DFT results

Calculations on CdGa4Sb4S (space group R3m, #160) with HSE06+D3 yield a calculated Eg of 0.9 eV. Calculations on RbMgBO3 (space group P213, #198) with r2SCAN (remark: another defect is cheaper) yield an E_form of the lowest-energy stoichiometric antisite pair of 3.68 eV. With r2SCAN+rVV10, we obtain for tetradymite (Bi2Te2S) (space group R-3m, #166) a mass density of 7.31 g/cc, a decomposition energy ΔEd (compound minus competing phases) of -10 meV atom⁻¹ and a cohesive energy per atom of 2.95 eV per atom. Measurements on Bi2Te2S (R-3m) find a density of 7.3 g/cm³ (tetradymite, natural mineral). With r2SCAN, we obtain for K3PdHg2 (space group Pnma, #62) a magnetic moment per atom of 0.0 Bohr magnetons per atom. With r2SCAN, we obtain for Ti6AlSb (space group Pm-3, #200) a maximum atomic magnetic moment μ_max of 0.79 μB, a saturation magnetization of 0.58 T, a magnitude of the spin polarisation of the Fermi-level density of states of 0.00 % and an energy by which FM order is favored over the best competing order of 7 meV per magnetic atom. Calculations on the (101) surface of In5As3Se3 (space group Cm) with r2SCAN+rVV10 yield a surface energy σ of 0.6 J/m2. With r2SCANh, we obtain for ErY7Ta24N48 (space group Cm) (remark: 4f levels left out) a calculated Eg of 1.4 eV. Calculations on NaBaSn (space group Imm2, #44) with r2SCAN yield a magnetic moment per atom of 0.0 Bohr magnetons per atom. Calculations on Zn4Se3S (space group I-42m) with r2SCAN yield an ion-clamped dielectric constant (r²SCAN) of 6.16. Calculations on La2Ga4O9 (space group Pbam, #55) with r2SCAN+rVV10 yield a B0 of 122 GPa. Calculations on Cd2AuAlSe4 (space group I-42m) with a fit to the RPA's screening (on r2SCAN's bands) yield a screening parameter of 1.19 Å⁻¹. With r2SCAN+rVV10, we obtain for a neutral Bi vacancy in BiInO2 (space group P63/mmc) a ΔM_tot per vacancy of 0.00 μB. With r2SCAN+rVV10, we obtain for MgMoTeO6 (space group P21212, #18) a B0 of 68 GPa. Calculations on Bi4O7 (space group P-1, #2) with r2SCAN yield a formation energy from the elements of -1.2 eV per atom. Calculations on SrTiTeO6 (space group P312) with r2SCAN yield a formation energy from the elements of -2.5 eV per atom. Calculations on the RbFe2P2(001) surface (space group I4/mmm, #139) with r2SCAN yield a surface energy σ of 0.4 J/m2. With r2SCAN+rVV10, we obtain for V3Te4Se2 (space group C2/m, #12) (remark: the magnetic order is undecided) a maximum atomic magnetic moment μ_max of 1.72 μB, a saturation magnetization of 0.24 T, a magnitude of the spin polarisation of the Fermi-level density of states of 31 % and an energy by which FM order is favored over the best competing order of 3 meV per magnetic atom. Calculations on NdNi2As2 (space group I4/mmm, #139) with r2SCAN yield a formation energy from the elements of -0.9 eV per atom. With optB86b-vdW, we obtain for LiPt2Bi4 (space group R-3m, #166) a formation energy from the elements of -0.3 eV per atom. With r2SCAN, we obtain for ErNiGa2 (space group Cmcm) a mass density of 9.13 g/cc, a decomposition energy ΔEd (compound minus competing phases) of -29 meV atom⁻¹ and a density of states at the Fermi energy of 0.36 per eV per atom. Calculations on ordered BeTe0.5Se0.5 (space group I-42d, #122) with HSE06 yield a calculated Eg of 2.9 eV. With r2SCAN, we obtain for the GdPd3(221) surface (space group Pm-3m, #221) a WF of 3.8 eV. With HSE06, we obtain for Sm2Ti2O7 (space group Fd-3m, #227) (remark: without spin-orbit coupling) a HSE06 conduction-band complexity factor of 1.6, an effective mass m* of electrons along the axis of smallest mass from the HSE06 hybrid functional of 1.12 m0, a HSE06 electron effective mass along the heaviest direction of 1.12 m0, a minimum vertical separation between the two lowest conduction bands near the CBM (HSE06) of 0.00 eV, an assured HSE06 conduction-band complexity factor of 1.6 and an assured electron DOS mass mde calculated with the HSE06 hybrid functional of 1.57 m0. Calculations on Fe21Al2B6 (space group Fm-3m, #225) with r2SCAN yield a mass density of 7.05 g/cc, a decomposition energy ΔEd (compound minus competing phases) of 44 meV atom⁻¹, a cohesive energy per atom of 5.07 eV per atom and a density of states at the Fermi energy of 0.60 per eV per atom.